r2SCAN run on Au [Fm-3m], Mo on Au's site at the coherent twin boundary on (111) (remark: not checked against measurements) finished: ΔE_seg (site adjacent to the fault plane, nearest position, negative = segregation favored) = 0.063 eV, ΔE_seg (most favorable site near the fault, negative = segregation favored) = 0.019 eV